Computed values

Q: What does r2SCAN+rVV10 give for a surface Ga atom (bonded to 3 O, and to C of the adsorbate; 1.8 Å below the adsorbate-free surface's top heavy atom) beside intact adsorbed CO on bare a-InGaZnO4 (at a coverage of 0.86/nm²) (remark: one small patch, and a learned potential made the glass; a bond of the surface opens)?
A: The d_min(Ga–O) is 1.84 angstrom, the maximum Ga–O bond length is 1.93 angstrom and the bond length between surface Ga and adsorbate C is 2.03 angstrom.